Calculated properties

In2O3 glass, reaction In-O + NH3 → In-NH2 + H-O of one molecule with one In-O bond, at the TS, representative 2.16 Å In–O bond, attacked In with 6 O neighbours, leaving O with 4 In neighbours at 100°, 110°, 127° to the bond
functional: r2SCAN+rVV10
remark: a learned potential made the glass; other bonds change too
Bader charge of the attacked In: 1.92 e
Bader charge of the leaving O: -1.27 e
Bader charge of the molecule's N: -1.46 e
Bader charge of the transferred H: 0.54 e